We ran RPBE on Ir self-diffusion along the coincidence interface of Ir(111) with Ta-terminated WC-type TaN(0001) (16:13 supercell match, relative rotation 13.9°, with the strain (2.7% and 2.7%) applied to TaN) (remark: the same calculation in r2SCAN missed its lab check; an idealized interface) and found that its vacancy formation energy of Ir is 1.07 eV and its Ir self-interstitial formation energy is 3.86 eV.